Computed values

| formula | symmetry | theory | volume [Å³/atom] |
|---|---|---|---|
| Ti2HfCN2 | I4/mmm | DFT-PBEsol | 10 |